First-principles data

optB88-vdW predicts that VHfTaSe6 [P3m1] (+3% biaxial strain in the (0001) plane, other dimensions held) has a density of states N(E) averaged over approximately E_F ± 0.2 eV of 0.485 states/eV per atom, a spin polarisation near the Fermi level of 43.37 % and a maximum local spin moment of 1.347 μ_B. AM05 predicts that PtCuOSe [R3m] (-0.5% biaxial strain in the (10-10) plane) has a density of states N(E) averaged over approximately E_F ± 0.2 eV of 0.611 states/eV per atom. WC gives monoclinic ordered W0.8Mo0.2N [Cm] a density of states N(E) averaged over approximately E_F ± 0.2 eV of 0.540 states/eV per atom. r²SCAN predicts that CrCo2Ge Heusler alloy (under 8 GPa pressure) has a density of states N(E) averaged over approximately E_F ± 0.2 eV of 0.456 states/eV per atom, a Fermi-surface average of v_F of 2.747 10⁵ m/s, a spin polarisation near the Fermi level of 98.16 % and a maximum local spin moment of 2.246 μ_B. PBE predicts that TiTa2NbC4 [Cm] has a density of states N(E) averaged over approximately E_F ± 0.2 eV of 0.315 states/eV per atom. revPBE predicts that MnP-type palladium monosilicide [Pnma] (+2.4% isotropic strain within the (010) plane) has a density of states N(E) averaged over approximately E_F ± 0.2 eV of 0.275 states/eV per atom. rev-vdW-DF2 predicts that tetragonal Cu2 Sb2 Sr1 [P4/nmm] has a density of states N(E) averaged over approximately E_F ± 0.2 eV of 0.319 states/eV per atom. PBE gives rhombohedral Fe3 O6 Te1 [R3] a density of states N(E) averaged over approximately E_F ± 0.2 eV of 0.730 states/eV per atom, a spin polarisation near the Fermi level of -36.96 % and a maximum local spin moment of 3.654 μ_B. PBE gives monoclinic ordered PdGe0.5Si0.5 [P2_1/m] (fixed Ni2GeSi cell) a density of states N(E) averaged over approximately E_F ± 0.2 eV of 0.198 states/eV per atom. rSCAN predicts that hexagonal Cd1 S2 Si1 [P-6m2] has a density of states N(E) averaged over approximately E_F ± 0.2 eV of 0.155 states/eV per atom. r²SCAN predicts that hexagonal Pt1 Te1 [P6_3/mmc] (under 1 GPa pressure) has a density of states N(E) averaged over approximately E_F ± 0.2 eV of 0.506 states/eV per atom and a Fermi-surface average of v_F of 6.996 10⁵ m/s. revPBE predicts that trigonal C1 Ge2 Si1 [P3m1] (under 0.5 GPa pressure) has a density of states N(E) averaged over approximately E_F ± 0.2 eV of 0.417 states/eV per atom and a Fermi-surface average of v_F of 6.314 10⁵ m/s. PBE gives cubic C1 N3 Sc4 [Pm-3m] a density of states N(E) averaged over approximately E_F ± 0.2 eV of 0.241 states/eV per atom. r²SCAN gives monoclinic Co3 Ge1 Nb3 Si2 Sn1 [Pm] (uniaxially strained by -1% along [100]) a density of states N(E) averaged over approximately E_F ± 0.2 eV of 0.731 states/eV per atom, an E(ε) − E(0) of 0.107 meV/atom and a uniaxial stress σ (positive in tension) of -0.828 GPa. PBEsol predicts that orthorhombic Ag3 Pd3 Sn2 [Pmm2] has a density of states N(E) averaged over approximately E_F ± 0.2 eV of 0.418 states/eV per atom. optB88-vdW predicts that monoclinic Ag1 Au1 Cu4 Sn4 [Pm] has a density of states N(E) averaged over approximately E_F ± 0.2 eV of 0.352 states/eV per atom. r2SCAN+rVV10 gives rock-salt yttrium monoselenide [Fm-3m] a density of states N(E) averaged over approximately E_F ± 0.2 eV of 0.488 states/eV per atom and a Fermi-surface average of v_F of 8.658 10⁵ m/s. PBE predicts that orthorhombic Co2 Fe2 Ni3 Pd1 [Pmm2] has a density of states N(E) averaged over approximately E_F ± 0.2 eV of 0.724 states/eV per atom, a spin polarisation near the Fermi level of -56.89 % and a maximum local spin moment of 2.940 μ_B. r²SCAN predicts that rhombohedral Ni1 Pt1 Te2 [R3m] (+1.6% isotropic strain within the (0001) plane) has a density of states N(E) averaged over approximately E_F ± 0.2 eV of 0.492 states/eV per atom and a Fermi-surface average of v_F of 7.020 10⁵ m/s. PBE+D3(BJ) gives monoclinic Se4 Sn1 Zr1 [P2/m] (-1.5% isotropic strain within the (100) plane) (remark: doubtful: the k-mesh, or the interpolation on it, may be too coarse) a density of states N(E) averaged over approximately E_F ± 0.2 eV of 0.242 states/eV per atom. LDA predicts that orthorhombic ordered Ta0.5Nb0.5 [Cmmm] has a density of states N(E) averaged over approximately E_F ± 0.2 eV of 1.353 states/eV per atom and a Fermi-surface average of v_F of 5.572 10⁵ m/s. In the lab, Pd (Fm-3m) shows a shear modulus of 46 GPa, a Young's modulus of 117 GPa (99.5% purity), a C11 of 226 GPa (fcc, single crystal, 298 K) and a C12 of 176 GPa (cubic, single crystal). r2SCAN+rVV10 gives Pd (palladium) a density of states N(E) averaged over approximately E_F ± 0.2 eV of 2.032 states/eV per atom, a Fermi-surface average of v_F of 2.940 10⁵ m/s, a Voigt–Reuss–Hill shear modulus of 45.67 GPa, an aggregate Young's modulus Y (VRH) of 127.1 GPa, an elastic stiffness coefficient c11 of 229.4 GPa and an elastic stiffness coefficient c12 of 179.6 GPa. SCAN predicts that orthorhombic Mo1 Si6 Ta2 [C222] has a density of states N(E) averaged over approximately E_F ± 0.2 eV of 0.280 states/eV per atom. PBEsol predicts that HfRhGe [P-62m] (at 2 GPa) has a density of states N(E) averaged over approximately E_F ± 0.2 eV of 0.660 states/eV per atom.